Simulation summary

Crystal & Symmetry & Case & Theory & Remark & Result \\
\hline
Mg3Cd3Te5Se & Cm & - & PBE & - & mean distance from Cd to its 4 nearest neighbours 2.829 Å; mean distance from Mg to its 4 nearest neighbours 2.794 Å \\
Al2GaIn2P5 & #8 & - & PBEsol & - & lowest optical phonon at the zone centre (negative if imaginary) 61.76 cm⁻¹; mean electronic relative permittivity 9.830; long-wavelength refractive index (mean over directions) 3.135 \\
Ti2HfSrBa2O9 & #65 & - & rSCAN & doubtful & hole mass (harmonic mean over directions) 1.251 m_e \\
Al8C3Si2Ge & #8 & - & PBE & - & formation energy 0.1 eV per atom \\
ZnMg4O5 (110) & #12 & 8.5 Å film & PBE & - & electron affinity 3.3 eV \\
PtSTe (11-20) & #156 & 7.7 Å film & r2SCAN & - & calculated band gap 0.0 eV \\
CdPbSeTe (11-20) & #160 & 4.4 Å film & HSE06@PBE & - & ionization energy 5.7 eV \\
NbIr2BiS8 & #31 & - & r2SCAN+D3(BJ) & - & volume 21 Å³ per atom \\
HfSnS4 & P3m1 & Sc substituting for Hf, 1 in 4 & r2SCAN+D3(BJ) & - & lattice constant a 3.652 Å; lattice constant c 11.62 Å; mean distance from the doped site to its 6 nearest neighbours 2.565 Å; change in volume per atom -1.612 % \\
zinc-blende SiGe & F-43m & (110) surface, 9.8 Å film, hydrogen-capped & PBE & - & electron affinity 3.3 eV \\
tetragonal palladium difluoride (001) & - & 5.2 Å film & PBEsol & - & surface energy 0.6 J/m² \\
Ga4Te3S & #156 & neutral antisite S on the Te sublattice (STe) (site 2 of 3), 32-atom cell, from the pure elements & PET-OMAD-S+D3(BJ) (machine-learned potential) & - & formation energy -0.8 eV \\
zinc-blende InSb & F-43m & (110) surface, 9.2 Å film & optB88-vdW & doubtful: it includes the strain energy of another functional's geometry & surface energy 0.5 J/m² \\
AlGa3In4N8 & #156 & Sn dopant on an In site (SnIn) (site 2 of 4), 1 in 12 & PBEsol & - & substitution energy 0.3 eV \\
YInN2 & P4/nmm & Sn substituting for In, 1 in 8 & PBE & - & lattice constant a 3.445 Å; lattice constant c 9.446 Å; mean distance from the doped site to its 6 nearest neighbours 2.351 Å; change in volume per atom 0.398 % \\
HgBaO2 (11-20) & #166 & 8.4 Å film & PBE & - & electron affinity 1.9 eV \\
MoN & P63/mmc & neutral Mo vacancy (site 1 of 2), 32-atom cell, Mo-rich & LDA & doubtful: it includes the strain energy of another functional's geometry & formation energy 1.8 eV \\
GaSe & - & Sn substituting for Ga in a sheet, 1 in 18 & HSE06 & - & electron affinity 3.9 eV \\
B2CTe & #160 & isolated sheet, 4 layers & LDA & doubtful & work function 4.6 eV \\
magnesium monosulfide (10-10) & #186 & 6.9 Å film & HSE06@PBE & - & calculated smallest direct gap 4.237 eV \\
MnKS2 (001) & #15 & 7.3 Å film & PBE & - & work function 4.5 eV \\
BiNbLi2O6 (11-20) & #148 & 7.8 Å film & r2SCAN & - & surface energy 1.2 J/m² \\
TiMoAl6 & C2/m & neutral Al vacancy (next to 8 Al, 1 Mo and 3 Ti), 24-atom cell & PBEsol & - & density of states within about 0.4 eV of the Fermi level 0.417 states/eV per atom \\
Mo4SSe5Te2 & Pm & neutral S-on-Te antisite (site 1 of 2), 24-atom cell & HSE06@PBE & - & calculated widest gap near the Fermi level 1.038 eV; calculated gap between filled and empty levels 1.038 eV \\